DFT results

According to r2SCAN molecular dynamics, the tellurium recoil atom in antimony telluride (Sb2Te3) (tetradymite, 3 × Sb coordination, 140-atom box at 0 K, r2SCAN+rVV10 equilibrium lattice, recoil about 3° off [10-10] and 64° off a bond, impact parameter 1.8 Å to the Sb atom 4.9 Å downstream, one 8.29 eV trajectory) has a primary knock-on atom (PKA) kinetic energy Ek at a simulation time of 8.04 fs of 8.16 eV, a primary knock-on atom (PKA) kinetic energy Ek at a simulation time of 11.25 fs of 8.05 eV, a primary knock-on atom (PKA) kinetic energy Ek at a simulation time of 17.72 fs of 7.74 eV, a primary knock-on atom (PKA) kinetic energy Ek at a simulation time of 24.34 fs of 7.37 eV, a primary knock-on atom (PKA) kinetic energy Ek at a simulation time of 34.59 fs of 6.74 eV and a primary knock-on atom (PKA) kinetic energy Ek at a simulation time of 52.88 fs of 5.45 eV.